Simulation summary

PBEsol on HSE06 geometries gives Ru$_{Al}$ in wurtzite AlN (P6$_3$mc, #186) (charge -1, spin 1, about C3v symmetry, nucleus: Al with 4 N at 1.88 to 1.90 Å, 5.41 Å from the atom with the most spin, mean of 3 alike) (remark: the ground state is unsure; the isotropic part lacks core polarization) a ²⁷Al Fermi contact coupling A$_{iso}$ of 1.52 MHz and a ²⁷Al anisotropic hyperfine constant b (A∥ = a + 2b) of 0.15 MHz.
r2SCAN on HSE06 geometries predicts that Si$_{Al}$ in theta-Al$_2$O$_3$ (C2/m, #12) (charge 0, spin 1/2, on the Al site with 4 O at a mean 1.77 Å, about C1 symmetry, nucleus: Al with 4 O at 1.77 to 1.83 Å, 2.56 Å from the atom with the most spin) (remark: this charge is never the stable one; the isotropic part lacks core polarization) has a ²⁷Al Fermi contact coupling A$_{iso}$ of 144 MHz and a ²⁷Al anisotropic hyperfine constant b (A∥ = a + 2b) of 14.9 MHz.